Computed values

[DFT (PBE)] Pt3Zn3AlIn in Amm2: volumetric mass density = 12.12 g/cc, average distance from each atom to its closest neighbor = 2.615 Å, cell parameter a = 4.143 Å, b = 7.365 Å, cell parameter along the c axis = 8.289 Å, mean bond length between the In site and its 10 nearest neighbours = 2.827 Å
[DFT (LDA)] WSbF in P-6m2, external pressure of 1 GPa: electronic density of states near the Fermi level (within about 0.2 eV) = 1.072 states/eV per atom
[DFT (r2SCAN)] ordered Cd₀.₈Hg₀.₂Te in Imm2, +1.5% [100] uniaxial strain: hole effective mass (harmonic mean over directions) = 0.179 m₀, strain energy = 0.883 meV per atom, σ (uniaxial, tension positive) = 0.582 GPa
[LAK] In4Al2N3Sb3 in P3m1: calculated E_g = 0.00 eV
[DFT (PBEsol)] magnesium zinc oxide Mg₆ZnO₇ in C2/m: electron effective mass = 0.34 m₀
[DFT (PBE)] TaK₂SbO₆ in P4/mmm, external pressure of 10 GPa: volume = 12.3 Å³/atom
[EAM (force field)] intermetallic MoCu₂Al in F-43m: Voigt–Reuss–Hill shear modulus = 20.72 GPa, Young's modulus (Voigt–Reuss–Hill average) = 58.26 GPa, elastic stiffness coefficient c11 = 106.2 GPa, elastic stiffness coefficient c12 = 101.3 GPa, elastic stiffness coefficient c44 = 57.88 GPa, polycrystalline Poisson's ratio ν (Hill average) = 0.406
[GFN1-xTB (tight binding)] Al₂Ga₅SbAs₆ in R3m, external pressure of 8 GPa: volume = 21.6 Å³/atom
[PET-OMat-S (machine-learned potential)] intermetallic IrAl in Pm-3m, constrained to the NiAl lattice: bulk modulus B = 410 GPa
[PET-MAD-S 1.6 (machine-learned potential)] ordered Rb₀.₅Li₀.₅NbSe₃ in R32: ΔH_f = -0.86 eV/atom
[AM05+SOC] vanadium molybdenum nitride VMo₂N₃ in P-6m2: electronic density of states near the Fermi level (within about 0.4 eV) = 0.486 states/eV per atom
[MACE-MPA-0 (machine-learned potential)] ordered Sn₀.₂₅Si₀.₇₅O₂ in P2/m, (001) biaxial strain, ε = +1.6%: strain energy = 6.291 meV per atom, average in-plane normal stress (+ tensile, − compressive) = 6.821 GPa